{"compound": "TS of the Nb(CH3)3Cl + HCl abstraction channel in the gas-phase reaction of H atoms with Nb(CH3)3Cl2", "system": "doublet path", "method": "ωB97X-D3(BJ)", "imaginary-mode wavenumber (magnitude) [cm⁻¹]": 1584, "length of the extra niobium-hydrogen bond connecting the two reaction partners [Å]": 3.35, "Mayer bond order (MBO) of the additional Nb–H bond linking the reactants": 0.15, "Σq_Hirshfeld (atoms of reactant 1) [e]": -0.01, "total spin population on the atoms of the first reactant": 0.48}
{"compound": "transition state of the gas-phase oxidative addition Rh(acac)(CO) + H2O → RhH(acac)(OH)(CO)", "system": "singlet path; acac: acetylacetonate", "method": "ωB97X-D3(BJ)", "imaginary-mode wavenumber (magnitude) [cm⁻¹]": 1020, "Σq_Hirshfeld (atoms of reactant 1) [e]": 0.17}
{"compound": "transition state of the gas-phase protolysis RhCp(CO)2 + N2H4 → Rh(NH2NH)(CO)2 + CpH", "system": "singlet path", "method": "ωB97X-D3(BJ)", "imaginary-mode wavenumber (magnitude) [cm⁻¹]": 219, "Σq_Hirshfeld (atoms of reactant 1) [e]": 0.12}
{"compound": "TS of Si(CH3)3(OCH3) + Si(OCH3)(OSiH3)3 → Si(CH3)3(OSi(OSiH3)3) + CH3OCH3 (gas phase)", "system": "singlet path; second reactant: a molecular model of a methoxy group; surface modeled: silica", "method": "ωB97X-D3(BJ)", "imaginary-mode wavenumber (magnitude) [cm⁻¹]": 665, "Σq_Hirshfeld (atoms of reactant 1) [e]": -0.01}